At the r2SCAN+rVV10 level, hexagonal Al2Sc (10-10) in P6_3/mmc (9.2 Å thin film) shows an electronic DOS in a window of about ±0.2 eV centered on the Fermi energy of 0.715 states/eV per atom.